First-principles data

PBEsol predicts that rhombohedral AlLaNiZn [R3m, No. 160] has a density of states within about 0.2 eV of the Fermi level of 0.800 states/eV per atom, a mean Fermi velocity of 3.017 10⁵ m/s, a shear modulus (Hill average) of 30.44 GPa, a Young's modulus (Hill average) of 80.82 GPa, an elastic constant C11 of 145.4 GPa and an elastic constant C12 of 60.92 GPa. LDA+U predicts that orthorhombic ordered YP₀.₂₅Sb₀.₇₅ [Cmmm, No. 65] (on the lattice of Sc4PSb3) has a density of states within about 0.2 eV of the Fermi level of 0.165 states/eV per atom. AM05 predicts that TaAu [P4/nmm] (+2.4% uniaxial strain along [100]) has a density of states within about 0.2 eV of the Fermi level of 0.748 states/eV per atom and a mean Fermi velocity of 5.176 10⁵ m/s. PBEsol predicts that tetragonal AsLaSc [P4/nmm, No. 129] (on the lattice of SrScAs) has a density of states within about 0.2 eV of the Fermi level of 1.449 states/eV per atom, a Drude plasma energy (mean over directions) of 2.931 eV, a Drude plasma energy (in the basal plane) of 3.094 eV, a Drude plasma energy (along c) of 2.572 eV, a resistivity times mean free path, ρλ (mean over directions) of 12.90 10⁻¹⁶ Ω m² and a resistivity times mean free path, ρλ (in the basal plane) of 11.43 10⁻¹⁶ Ω m².